Computed values

| formula | symmetry | system | functional | remark | result |
|---|---|---|---|---|---|
| Σ41 (540)[001] symmetric tilt grain boundary in CsCl-type IrAl | - | - | LAK + Landauer transport | the same calculation in r2SCAN missed its lab check on pure metals' clean boundaries; a lower structure may exist; the boundary changed form in its last relaxation; may not be converged | resistance–area product (RA) 5.34 fΩ m²; mean electron reflectivity 60.1 %; area-normalised Landauer conductance, G/A 0.1126 ×10¹⁵ S/m² |
| the reaction RuO* → Ru* + O* on Al-terminated RuAl(100) | - | - | rev-vdW-DF2 | this method missed its lab check; the program warned about an electronic state | barrier height from the adsorbed reactant to the transition state 0.52 eV |
| α-quartz SiO2 | - | P substituting for Si, net spin 1 μB at charge 0 and 0 μB at charge -1, in a metastable form at charge 0 | DD-r2SCAN | one charge is never the lowest (negative U); one vibration describes it poorly; such values missed their lab check | Huang–Rhys factor in charge state 0, starting from the geometry of charge state -1 76; effective phonon frequency ħΩ for charge state 0 in the 0/-1 configuration coordinate diagram 49 meV; Huang–Rhys factor in charge state -1, starting from the geometry of charge state 0 47; effective phonon frequency ħΩ for charge state -1 in the 0/-1 configuration coordinate diagram 51 meV; emission bandwidth at 0 K for electron capture by a center of charge 0 0.54 eV; full width at half maximum of the emission band at 0 K for hole capture at charge -1 0.53 eV |
| a-Ga2O3 | - | Ga atom (neighbours O at 1.82, 1.83, 1.86 and 1.89 Å; nearest metal Ga at 2.96 Å; 2.49 Å from the defect) at interstitial H (charge 0; as H on metal; nearest metals Ga at 1.8 Å, Ga at 2.5 Å, Ga at 2.5 Å, Ga at 2.8 Å and Ga at 3.0 Å) | HSE06 on r2SCAN geometries | a learned potential made the glass; this method's Ga and In couplings were 30 to 70% too small in two measured radicals; the isotropic part lacks core polarization; this form is never the stable one in HSE06 | isotropic hyperfine coupling a_iso of gallium-69 -66.8 MHz; principal value of A(⁶⁹Ga) with the smallest magnitude -64.5 MHz; intermediate-magnitude principal value of the ⁶⁹Ga hyperfine tensor -66.3 MHz; principal ⁶⁹Ga HFCC (largest in magnitude) -69.8 MHz |
| wurtzite GaN with Sc on 25% of the cation sites, with the dopants confined to every second basal plane | - | stress-free, Ga36Sc12N48 cell, single domain | HSE06 hybrid DFT | not checked against measurements | elastic constant C11 309 GPa; elastic constant C12 131 GPa; elastic constant C13 114 GPa; elastic constant C33 294 GPa; elastic constant C44 78 GPa |
| bare Co(0001) surface | - | reaction [C5H7O2]* + MoO2Cl2 → Cl* + [C5H7O2]MoO2Cl* at a full inhibitor layer of acetylacetone (enol) (bound by Hacac → C5H7O2* + ½ H2; 2.7 per nm²), 1.47 nm² cell, gas at 10 Pa | transition-state theory on rev-vdW-DF2//r2SCAN+rVV10 | not checked against measurements; a structure isn't fully relaxed; from a constrained structure, not a true saddle; the adsorbed precursor is ionized, so this holds only at about one per cell; the product can fall back, so it assumes a further step that takes 1 s; with estimated vibrations | common logarithm of the net per-site reaction rate in s⁻¹ at 250 °C, competition from other reactions ignored -11.4; common logarithm of the net per-site reaction rate in s⁻¹ at 400 °C, competition from other reactions ignored -11.9; common logarithm of the net per-site reaction rate in s⁻¹ at 550 °C, competition from other reactions ignored -12.1 |
| Mo(NMe2)4 adsorbed on bare θ-TaN(0001), ending in Ta | - | coverage 1.12 per nm², intact | r2SCAN+rVV10 | this method missed its lab check; the program warned about an electronic state; partly dissociated, with a bond stretched by over 18%; the surface is metastable, as it has a lower form; at best metastable, as a reacted form is lower in r2SCAN+rVV10 | adsorption energy E_ads (negative = exothermic) -4.69 eV |
| CH2CH adsorbed on Al3Sc(111) exposing both Al and Sc atoms | - | - | optB88-vdW//rev-vdW-DF2 | the same calculation in rev-vdW-DF2 missed its lab check | E_form using CH4 gas and H2 gas as references 1.96 eV |
| amorphous In-Ga-Zn oxide (In:Ga:Zn = 1:3:6) | - | O atom (bonded to 1 Ga and 3 Zn; 3.02 Å from the defect) at interstitial H (charge -1; as H on metal; nearest metals Zn at 1.6 Å, Zn at 1.6 Å, In at 2.7 Å, Zn at 3.1 Å and Zn at 3.2 Å) | r2SCAN meta-GGA | such values missed their lab check; a learned potential made the glass; usually not the lowest form at this charge; includes a lasting rearrangement of the glass | C_Q (e²qQ/h) of ¹⁷O 3.30 MHz; quadrupole asymmetry parameter η 0.64 |
| gaseous nPrSH⁺ | - | doublet, cation of: 1-propanethiol | ωB97X-D3(BJ) | - | Hirshfeld charge summed over the atoms of the CH3 moiety 0.09 e; lowest sum of Hirshfeld atomic charges over one CH2 group 0.09 e; highest net charge on an individual CH2 group from Hirshfeld population analysis 0.17 e; Hirshfeld charge summed over the atoms of the SH moiety 0.65 e; Hirshfeld spin population of the CH3 fragment 0.03; lowest Hirshfeld group spin population ρs(CH2) 0.03 |
| a-Al2O3 on monolayer MoS2 | - | O atom (bonded to 1 H at 0.95 Å and 2 Al at 1.77 to 1.98 Å; 3.0 Å from the defect's centre; 2.2 Å into the amorphous Al2O3 from the interface) at an O dangling bond (backed by one Al) with F in place of the O (charge 0; 0.8 Å into the amorphous Al2O3 from the interface) in a stack | PBEsol ΔSCF on HSE06+D3(BJ) geometries | atoms' shifts narrowly missed their lab check; one small model of the interface | EB(O 1s, with defect) − EB(O 1s, same atom without defect) 0.56 eV; initial-state contribution to the O 1s core-level shift relative to the same atom without the defect 0.43 eV; final-state relaxation contribution to the O 1s BE shift vs. the same atom with no defect 0.13 eV |
| H⁺ release on reaction of aqueous [Si(C2O4)(OH)3]⁻ with H2O to form [Si(C2O4)(OH)4]²⁻ | - | ligand, in any protonation state: oxalate | r2SCAN-D4/SMD//B3LYP-D4 with 12 explicit outer waters | the same calculation in ωB97M-V/SMD missed its lab check; the method's mean absolute error on like measurements is 2.6 log units | −log₁₀ Ka (T = 25 °C) 6.9 |
| Sn-decorated Σ13(510)/[001] STGB in bcc-Mo | - | substituting for Mo, 3.95 solute atoms per nm² | r2SCAN + Landauer transport | this method missed its lab check on pure metals' clean boundaries; may not be converged | increase in resistance-area product over the clean boundary 0.394 fΩ m²; resistance–area product (RA) 0.982 fΩ m²; mean electron reflectivity 54.8 %; area-normalised Landauer conductance, G/A 0.5582 ×10¹⁵ S/m² |
| co-substituted orthorhombic HfO2 (space group Pbcn, No. 60) with cation-site occupancies of 3.12% Al and 3.12% Sc and 1.56% of the O sublattice unoccupied to balance the charge | - | stress-free, one quasi-random Hf30AlScO63 cell | r2SCAN meta-GGA | not checked against measurements | shortest pseudocubic lattice parameter 4.902 Å; intermediate pseudocubic lattice parameter 5.210 Å; longest edge of the pseudocubic cell 5.717 Å |
| the aqueous cleavage of the Si-H bond of Si(OSiH3)3-H (a cluster model of silicon's native oxide) by F⁻ | - | 3 further explicit waters, etchant at 1 mol/L, associative path | B3LYP-D4/C-PCM | this method missed its lab check | free-energy increase ΔG at 25 °C between the two states identified by ωB97M-V as setting the barrier 106.9 kJ/mol |
| elementary step Al(CH3CH(CH2)CH3)F* → CH3CH(CH2)CH3* + AlF* over RhAl(110) (Al/Rh-terminated) | - | - | RPBE//rev-vdW-DF2 | - | barrier height from the adsorbed reactant to the transition state 0.84 eV |
| gas-phase reaction Hf(CH3O)(MeCp)2(CH3) → Hf(MeCp)2(CH3) + CH3O | - | - | RPBE//PBE0-D3(BJ) | not checked against measurements | reaction enthalpy at 298 K 375.0 kJ/mol |
| a parallel bilayer of WS2 sliding from AbA BcB to AbA CaC stacking | - | at +2% biaxial strain, sites lettered from the bottom, anions in capitals | DFT-LDA | not checked against measurements; the LDA lacks long-range dispersion | energy per unit area required to separate the layers 12.39 meV/Å² |
| amorphous Al2O3 on monolayer WSe2 | - | Al atom (bonded to 5 O at 1.72 to 2.12 Å; 5.0 Å into the amorphous Al2O3 from the interface) in a stack | r2SCAN ΔSCF on HSE06+D3(BJ) geometries | atoms' shifts narrowly missed their lab check; one small model of the interface; the frozen core made Al's shifts 12% off in test molecules | Al 2p binding energy shift relative to the average inside the amorphous Al2O3 0.00 eV |
| bare Ru(0001) | - | reaction RuO4 → RuO3* + O* at a full inhibitor layer of 3-hexyne (bound by hexyne → C6H9* + ½ H2; 3.2 per nm²), 1.57 nm² cell | rev-vdW-DF2//r2SCAN+rVV10 | not checked against measurements | reaction energy to the adsorbed products, relative to the separated reactants -3.13 eV |
| clean CoSi2(111) surface with Si–Co–Si trilayer termination | - | Al atom (in CH3Al; bonded to C, and to 3 Si and 3 Co of the surface) of reacted AlMe3 (split into CH3Al (on Co and Si) and 2 × CH3 (on Si)), coverage 0.91 per nm² | r2SCAN ΔSCF on r2SCAN+rVV10 geometries | not checked against measurements; other products may be lower | core-level Al 2p3/2 binding-energy shift (relative to Al bonded to 3 C in gaseous AlMe3, after adding the adsorbate-free surface's work function) -1.45 eV; initial-state part of the Al 2p3/2 shift (relative to Al bonded to 3 C in gaseous AlMe3, after adding the adsorbate-free surface's work function) 1.81 eV; final-state (screening) part of the Al 2p3/2 shift (relative to Al bonded to 3 C in gaseous AlMe3, after adding the adsorbate-free surface's work function) -3.26 eV |
| 4H-SiC | P63mc, no. 186 | Fe substituting for Si, 4H polytype, hexagonal (h) Si site, charge +1, 1 unpaired electron | r2SCAN meta-GGA | - | smallest eigenvalue of the on-site force-constant matrix of Fe 19.5 eV/Å²; on-site force constant of Fe along the intermediate principal axis 19.6 eV/Å²; Fe self-force constant along the stiffest principal axis 24.3 eV/Å² |
| low-density amorphous InGaZnO4 (5.24 g/cm³) | - | O atom (bonded to 2 Ga and 1 Zn at 1.83 to 1.96 Å), defect-free, quenched sample 2 | r2SCAN meta-GGA | such values missed their lab check; a learned potential made the glass | C_Q (e²qQ/h) of ¹⁷O -4.45 MHz; quadrupole asymmetry parameter η 0.86 |
| m-HfO2 | - | complex of Zr substituting for Hf and the H interstitial, net spin 1 μB at charge 0 and 0 μB at charge -1, in a metastable form at charge -1 | HISS + one-dimensional multiphonon theory with HSE06 coupling | one charge is never the lowest (negative U); a lower electronic state was found; near or past the s-wave limit, so it only shows fast capture; such values missed their lab check badly, and real capture can be far faster | direct nonradiative multiphonon electron capture cross section at T = 300 K, initial charge state 0 4.5e-16 cm² |
| beta-Si3N4 | - | complex of P substituting for Si and a vacancy on the N sublattice, charge -3, spin 1/2, on the N site with 3 Si at a mean 1.74 Å, about Cs symmetry, nucleus: Si with 3 N at 1.75 to 1.77 Å and 1 P at 2.16 Å, 2.16 Å from the atom with the most spin, mean of 2 alike | HSE06 hybrid DFT | its atoms moved far from the named sites | site spin magnetisation (Voronoi-cell integration) 0.045 electrons; p-orbital spin population in the atom's PAW sphere 0.004 electrons; d-orbital spin population in the atom's PAW sphere 0.008 electrons |
| TiIrGe | Pnma | r2SCAN structure, axes b < a < c | r2SCAN with spin–orbit coupling + Boltzmann transport with a constant relaxation time | the same calculation in r2SCAN missed its lab check on Hall coefficients for a constant mean free path | ordinary Hall effect (OHE) coefficient in a weak a-axis magnetic field at 295 K (negative for electrons) -1.09 ×10⁻¹⁰ m³/C; ordinary low-field Hall coefficient RH for B ∥ b at 295 K (negative for electrons) 0.393 ×10⁻¹⁰ m³/C; initial slope dρ_H/dB of the ordinary Hall resistivity at 295 K for B ∥ c (negative if electron-like) -1.27 ×10⁻¹⁰ m³/C; direction-averaged initial slope dρ_H/dB of the ordinary Hall resistivity at 295 K (negative if electron-like) -0.657 ×10⁻¹⁰ m³/C |
| reaction Al(N(CH3)2)3Cl* → Al(N(CH3)2)2Cl* + N(CH3)2* on Al-terminated θ-CuAl2(001) | - | - | rev-vdW-DF2 | this method puts whole depositions too far uphill | ΔE_rxn (species adsorbed separately) -0.09 eV |
| the aqueous cleavage of the Si-O bond of Si(OH)3-OSi(OH)3 (a cluster model of SiO2) by HF | - | 3 further explicit waters, etchant at 1 mol/L, an alternative to the lowest path found, associative path | ωB97M-V/SMD//B3LYP-D4 | this method missed its lab check | effective activation Gibbs energy at 25 °C (maximum rise above the lowest preceding minimum, reactants included) 63.4 kJ/mol |
| non-crystalline TiO2 with 4.1 surface OH groups per square nanometer | - | reaction Ru(tmm)(CO)3 → Ru(tmm)(CO)2* + CO (Ru(tmm)(CO)3 = tricarbonyl(trimethylenemethane)ruthenium) at a full inhibitor layer of pyridine (bound by pyridine + H* → C5H6N*; 1.4 per nm²), 1.46 nm² cell | optB88-vdW//r2SCAN+rVV10 | not checked against measurements; an unconfirmed saddle; one patch of a glass that a learned potential made; the reference layer relaxed to a lower form | ΔETS (vs. separated reactants) 0.81 eV; barrier height measured from the adsorbed state 1.67 eV; TS energy on the inhibited surface relative to that on the uninhibited surface, each at its best site 0.08 eV |
| wurtzite Al0.75Sc0.25N carrying Mg on the cation sublattice at 2.08% site occupancy and O on the anion sublattice at 2.08% site occupancy | - | stress-free, one quasi-random Al35Sc12MgN47O cell, single domain | r2SCAN meta-GGA | the same calculation in r2SCAN+rVV10 missed its lab check | piezoelectric coefficient d33 14.9 pm/V; piezoelectric coefficient d31 -5.6 pm/V; piezoelectric coefficient d15 -2.6 pm/V; d33,f (clamped film, along c) 9.10 pm/V |
| α-GaN | - | complex of Mg substituting for Ga and a vacancy on the N sublattice, in its lowest form at each charge | r2SCAN meta-GGA | not checked against measurements | relaxation volume in charge state 0 0.3 Å³; slope of the defect formation energy versus biaxial strain in the (001) plane (tensile positive) for charge state 0 -4 meV/%; strain derivative of the defect formation energy under uniaxial tension along [100], charge state 0 -1 meV/% |
| aqueous Si–N cleavage of the Si(NH2)3-N(SiH3)2 cluster model of SiN_x with water as the reactant and NH3 as the promoter | - | 3 further explicit waters, etchant at 1 mol/L, associative path | PBE0-D3(BJ)/SMD//B3LYP-D4 | this method missed its lab check | ΔG(TS4) vs. separated reactants (H transfer, 25 °C) 49.4 kJ/mol; free energy ΔG of the fourth reaction intermediate referenced to infinitely separated reactants (adduct, 25 °C) 43.9 kJ/mol; ΔG of TS5 (Si–N cleavage) vs. separated reactants at 25 °C 46.6 kJ/mol; Gibbs free energy change from the separated reactants to the product complex at 25 °C -30.9 kJ/mol |